DFT results

At the r2SCAN+rVV10 level, NpI2Br (space group C2/m) shows a m_e* at 11° from c of 6.3 mₑ, an electron mass in a direction 11° away from the perpendicular to the b–c plane of 8.9 mₑ and an effective electron mass in the b direction of 20 mₑ.
According to r2SCAN+U, TiNbF6 (space group I4/mmm) has an effective mass of conduction electrons within the a–b plane of 3.9 mₑ and a c-axis electron effective mass of 11 mₑ.
At the r2SCAN+rVV10 level, Rb4YNp3S8 (space group R-3m) shows an effective mass of conduction electrons within the a–b plane of 0.41 mₑ and a c-axis electron effective mass of 0.73 mₑ.
At the r²SCAN level, PmZn3P3 (space group P63/mmc) shows an effective mass of conduction electrons within the a–b plane of 0.38 mₑ and a c-axis electron effective mass of 0.81 mₑ.
According to r2SCAN+rVV10, KPrTe4 (space group P4/nbm) has an effective mass of conduction electrons within the a–b plane of 0.36 mₑ and a c-axis electron effective mass of 6.4 mₑ.
According to r2SCAN+rVV10, Rb3HoSb2Te6 (space group C2/m) has an effective electron mass in the a direction of 0.30 mₑ, an effective electron mass in the b direction of 0.32 mₑ and an effective mass of electrons along the ab-plane normal of 5.4 mₑ.
At the r2SCAN+U level, Mo4O11 (space group P1) shows an effective mass of electrons in the [1−10] direction of 0.32 mₑ, an electron effective mass at 15° from [110] of 6.9 mₑ and a m_e* at 9° from the ab-plane normal of 23 mₑ.
According to r2SCAN+rVV10, Rb2NpBr2Cl4 (space group I4/mmm) has an effective mass of conduction electrons within the a–b plane of 15 mₑ.
At the r²SCAN level, Rb3SrHg2F9 (space group P-3m1) shows an effective mass of conduction electrons within the a–b plane of 0.50 mₑ and a c-axis electron effective mass of 0.73 mₑ.
At the r2SCAN+rVV10 level, K4ZnAs2 (space group R-3m) shows an effective mass of conduction electrons within the a–b plane of 0.29 mₑ and a c-axis electron effective mass of 0.24 mₑ.
At the r²SCAN level, Pm3AgO6 (space group P-1) shows an electron effective mass at 7° from the b axis of 0.83 mₑ, an electron effective mass along a direction 20° from [100] of 2.7 mₑ and an electron effective mass at 9° from [101] of 5.4 mₑ.
According to r2SCAN+rVV10, GaC5NH5I3 (space group P-1) has a m_e* at 6° from c of 3.8 mₑ, an electron effective mass along a direction 16° from [100] of 22 mₑ and an effective mass of electrons (12° from the normal to the a–c plane) of 42 mₑ.
At the r2SCAN+rVV10 level, LiZnI3 (space group P-1) shows an electron effective mass at 21° from [10−1] of 0.55 mₑ, an effective mass of electrons (8° from the normal to the a–c plane) of 0.84 mₑ and a m_e* at 23° from c of 1.1 mₑ.
According to r2SCAN+rVV10, triniobium octachloride (Nb3Cl8) (space group P-3m1) has an effective mass of conduction electrons within the a–b plane of 4.5 mₑ.
At the r2SCAN+U level, Zn3Co2Al4O12 (space group C2/m) shows a m_e* at 19° from the ab-plane normal of 0.98 mₑ, an effective electron mass in the b direction of 1.4 mₑ and an electron effective mass along a direction 19° from [100] of 1.5 mₑ.
According to r2SCAN+rVV10, CaTbInBr6 (space group P-31c) has an effective mass of conduction electrons within the a–b plane of 1.4 mₑ and a c-axis electron effective mass of 0.94 mₑ.
According to r²SCAN, AgPtGaO4 (space group Imma) has a c-axis electron effective mass of 0.47 mₑ, an effective electron mass in the a direction of 0.50 mₑ and an effective electron mass in the b direction of 0.80 mₑ.
At the r²SCAN level, CsTaV2O8 (space group P21/m) shows an effective electron mass in the b direction of 2.2 mₑ, an electron effective mass along a direction 6° from [100] of 4.5 mₑ and a m_e* at 6° from the ab-plane normal of 24 mₑ.
According to r2SCAN+rVV10, C2H7BF4N4O (space group P21/c) has an effective electron mass in the b direction of 17 mₑ and a c-axis electron effective mass of 18 mₑ.
At the r2SCAN+U level, barium nickel tantalate (Ba3NiTa2O9) (space group P-3m1) shows an effective mass of conduction electrons within the a–b plane of 1.0 mₑ and a c-axis electron effective mass of 2.0 mₑ.
According to r2SCAN+rVV10, Rb2NaUSe4 (space group P2/m) has an effective electron mass in the b direction of 3.4 mₑ.
According to r²SCAN, ZnMoO4 (space group C2/m) has a m_e* at 21° from c of 2.2 mₑ, an effective electron mass in the b direction of 3.1 mₑ and an effective mass of electrons in the [101] direction of 14 mₑ.
At the r2SCAN+U+rVV10 level, CsFe2PdCl8 (space group C2/m) shows an effective electron mass in the b direction of 4.5 mₑ.
At the r²SCAN level, FrRa2Zn2F9 (space group R3m) shows an effective mass of conduction electrons within the a–b plane of 0.42 mₑ and a c-axis electron effective mass of 0.44 mₑ.